Computed values

ωB97M-V//ωB97X-D3(BJ) predicts that the gas-phase dissociation Mo(CO)(N2)⁻ → Mo(N2)⁻ + CO (remark: not checked against measurements; a ground state's spin is unsure; spin-contaminated) has a dissociation energy at 0 K of 1.08 eV.
ωB97M-V//ωB97X-D3(BJ) gives the gas-phase dissociation AlBr3(thf)⁻ (in loosely held pieces) → AlBr3⁻ + THF (thf: tetrahydrofuran) (remark: not checked against measurements) a dissociation energy at 0 K of 0.28 eV.
ωB97M-V//ωB97X-D3(BJ) gives the gas-phase dissociation BFBr⁺ → BBr + F⁺ (remark: not checked against measurements) a dissociation energy at 0 K of 15.27 eV.
ωB97M-V//ωB97X-D3(BJ) predicts that the gas-phase reaction GeF2(NH2)2⁻ → GeF(NH2)2 + F⁻ (remark: not checked against measurements) has a dissociation energy at 0 K of 2.39 eV.
ωB97M-V//ωB97X-D3(BJ) gives the gas-phase dissociation Zr(MeCp)(OMe)⁺ → Zr(MeCp) + OCH3⁺ (rearranged) (remark: not checked against measurements; a ground state's spin is unsure) a dissociation energy at 0 K of 6.89 eV.
ωB97M-V//ωB97X-D3(BJ) predicts that anion dissociation (SiH2BrI⁻ → SiHBrI⁻ + H, gas phase) (remark: not checked against measurements) has a dissociation energy at 0 K of 1.90 eV.
ωB97M-V//ωB97X-D3(BJ) gives the gas-phase dissociation TiCl(NMe2)2⁺ → Ti(NMe2)2⁺ + Cl (remark: not checked against measurements) a dissociation energy at 0 K of 4.18 eV.
ωB97M-V//ωB97X-D3(BJ) gives the gas-phase reaction Ni(C2H4)(CO)2⁻ → Ni(C2H4)(CO)⁻ + CO (remark: not checked against measurements; the double hybrid and the other functionals disagree) a dissociation energy at 0 K of 1.29 eV.